Computed values

Crystal; Case; Method; Remark; E_def(surface) [eV]; Deformation energy of the adsorbate [eV]; E_int between the deformed adsorbate and surface [eV]; ΔE_c,nl on adsorption (nonlocal dispersion term) [eV]
SiH(NMe2)3 adsorbed on bare TiN(111), ending in Ti; coverage 1.08 per nm², intact; r²SCAN+rVV10; "the slab's magnetism is unchecked; the slab's magnetism is probably much exaggerated; at best metastable, as a reacted form is lower in r2SCAN+rVV10"; 0.16; 3.24; -5.36; -1.01
adsorption structure of B₂H₆ on bare, non-hydroxylated β-Si₃N₄(0001); non-dissociative adsorption, θ = 0.67 nm⁻²; r²SCAN+rVV10; "the surface is metastable, as it has a lower form; at best metastable, as a reacted form is lower in r2SCAN+rVV10"; 0.12; 0.14; -1.09; -0.20